## TaNb2C3 [Cm]
MS2 results
remark: doubtful: it includes the strain energy of another functional's geometry
energy per atom referenced to the C2/m-ordered phase with 44% unlike pairs: -0.098 meV per atom

## CdSe [Fm-3m]
PBE results
remark: doubtful
density of electronic states g(E) within roughly 0.2 eV on either side of the Fermi level: 0.175 states/eV per atom

## monoclinic Sn<sub>2</sub>SO<sub>5</sub> [C2/m, monoclinic]
MACE-MPA-0 (machine-learned potential) results
remark: without LO-TO splitting
maximum zone-center phonon frequency (no LO-TO splitting): 1016 cm^-1

## monoclinic Ta<sub>3</sub>Nb<sub>2</sub>VN<sub>6</sub> [Pm, monoclinic], -1% biaxial strain parallel to (100)
PET-OMat-S (machine-learned potential) results
strain energy: 4.415 meV per atom
average in-plane stress (σ<sub>xx</sub> + σ<sub>yy</sub>)/2 (tensile > 0): -6.758 GPa

## orthorhombic HfSnO<sub>4</sub> [Cmmm, orthorhombic], -0.8% biaxial strain parallel to (100)
PBE results
electron effective mass m*: 0.33 mₑ

## BaSrZr2O6 [Pm]
PBE results
remark: doubtful
m<sub>h</sub>* (harmonic average over directions): 1.328 mₑ

## tetragonal YPtBi [P4<sub>2</sub>/mmc, tetragonal]
SevenNet-0 (machine-learned potential) results
B<sub>0</sub>: 92 GPa

## Hg2SSe [P3m1], +2% uniaxial strain along [0001]
vdW-DF results
atomic volume: 30.8 Å^3/atom

## Pb2SeTe [P4/mmm], -0.75% uniaxial strain along [110]
PBE results
remark: doubtful: the gap is so narrow that the bands may be inverted
m<sub>h</sub>* (harmonic average over directions): 0.110 mₑ

## Ag2CuAl [P4/mmm], at 16 GPa
PBE+D3(BJ) results
density of electronic states g(E) within roughly 0.2 eV on either side of the Fermi level: 0.272 states/eV per atom
average Fermi velocity: 11.20 10⁵ m/s

## hexagonal BaAlSn [P-6m2, hexagonal], at the lattice parameters of BaAlGe
PBEsol results
remark: without LO-TO splitting
maximum zone-center phonon frequency (no LO-TO splitting): 401 cm^-1

## defect chalcopyrite HgGa<sub>2</sub>S<sub>4</sub>, +2% [001] uniaxial strain, lateral dimensions fixed
SCAN results
m<sub>h</sub>* (harmonic average over directions): 0.426 mₑ

## rhombohedral PbZn<sub>4</sub>Te<sub>5</sub> [R3m, rhombohedral]
AM05 results
theoretical direct band gap: 1.226 eV

## trigonal Ga<sub>5</sub>AlP<sub>6</sub> [P3m1, trigonal], uniaxial strain ∥ [1-100]: +1%
GFN1-xTB (tight binding) results
atomic volume: 22.5 Å^3/atom

## NaLaVO4 [I4mm], spins ferromagnetic
rSCAN results
magnetization M: 0.14 μB per atom

## monoclinic W<sub>3</sub>MoS<sub>5</sub>Se<sub>3</sub> [Pm, monoclinic], P = 2 GPa
GFN1-xTB (tight binding) results
remark: doubtful
electron effective mass m*: 0.84 mₑ